Calculated properties

[HISS] fluorine substituting for oxygen in amorphous indium gallium zinc oxide (In:Ga:Zn = 1:4:1), per-site values, averaged (remark: a learned potential made the glass; not checked against measurements; a lower hop is often missed; one hop doesn't show how mobile it is): lowest single-hop migration barrier of F, charge +1 = 1.66 eV
[HSE06 (relaxed in HSE06)] interstitial N₂ in amorphous Ga-Zn-O (Ga:Zn = 1:1), mean over sites beside voids (remark: a learned potential made the glass; not checked against measurements; a lower hop is often missed; one hop doesn't show how mobile it is): minimum energy barrier for one N₂ hop to another site at charge 0 = 1.54 eV
[HISS] substitutional hydrogen on an oxygen site, H_O, in amorphous indium tin zinc oxide (In:Sn:Zn = 1:1:1), per-site values, averaged (remark: a learned potential made the glass; not checked against measurements; in r2SCAN it would probably ionise first at some sites): lowest single-hop barrier from metal-bound H to hydroxyl, charge state +1 = 1.44 eV, easiest single-hop barrier for hydrogen migration among the metal cations, charge state +1 = 2.18 eV
[HISS] an O vacancy holding one H in amorphous In-Hf-Zn oxide (In:Hf:Zn = 3:1:2), mean over sites (remark: a learned potential made the glass; not checked against measurements): lowest single-hop barrier from metal-bound H to hydroxyl, charge state +1 = 1.63 eV, easiest single-hop barrier for hydrogen migration among the metal cations, charge state +1 = 1.29 eV
[HSE06 (relaxed in HSE06)] substitutional hydrogen on an oxygen site, H_O, in amorphous indium aluminum zinc oxide (In:Al:Zn = 3:1:2), per-site values, averaged (remark: a learned potential made the glass; not checked against measurements; in r2SCAN it would probably ionise first at some sites): easiest single-hop barrier for hydrogen migration among the metal cations, charge state +1 = 1.35 eV, lowest single-hop barrier from metal-bound H to hydroxyl, charge state +1 = 1.00 eV
[HSE] amorphous indium titanium oxide (In:Ti = 5:1 in atomic ratio) with interstitial hydrogen, per-site values, averaged (remark: a learned potential made the glass; not checked against measurements; only 6 of 18 sites gave a value): lowest single-hop barrier from metal-bound H to hydroxyl, charge state -1 = 0.99 eV
[r²SCAN] fluorine substituting for oxygen in amorphous indium gallium zinc oxide (In:Ga:Zn = 1:1:4), per-site values, averaged (remark: a learned potential made the glass; not checked against measurements; a lower hop is often missed; one hop doesn't show how mobile it is): lowest single-hop migration barrier of F, charge +1 = 1.43 eV
[r²SCAN] interstitial O in amorphous In-Ga-Zn oxide (In:Ga:Zn = 1:3:2), mean over sites (remark: a learned potential made the glass; not checked against measurements; it may sooner change its charge at some sites; a lower hop is often missed): lowest single-hop barrier (charge -2, the spare oxide ion moves on) = 0.94 eV
[HSE06 (relaxed in HSE06)] an interstitial N2 molecule in amorphous In-Ga oxide (In:Ga = 1:5), mean over sites beside voids (remark: a learned potential made the glass; not checked against measurements; a lower hop is often missed; one hop doesn't show how mobile it is): minimum energy barrier for one N₂ hop to another site at charge 0 = 2.00 eV
[HSE] amorphous indium gallium oxide (In:Ga = 2:1 in atomic ratio) with interstitial fluorine, mean over 6 sites with 2 In + 1 Ga around the defect's anion (remark: a learned potential made the glass; not checked against measurements; a lower hop is often missed; one hop doesn't show how mobile it is): lowest single-hop migration barrier of F, charge -1 = 1.33 eV
[HSE] interstitial F in loosely packed, low-density amorphous InGaZnO₄ (5.24 g/cm³), mean over 3 sites with 1 In + 1 Zn around the defect's anion (remark: a learned potential made the glass; not checked against measurements; a lower hop is often missed; one hop doesn't show how mobile it is): lowest single-hop migration barrier of F, charge -1 = 1.21 eV
[r²SCAN] oxygen interstitial defect in amorphous In-Ga-Zn oxide of metal composition In:Ga:Zn = 1:1:2, per-site values, averaged (remark: a learned potential made the glass; not checked against measurements; it may sooner change its charge at most sites; a lower hop is often missed): lowest single-hop barrier (charge 0, the O-O bond passes to another pair of O) = 1.03 eV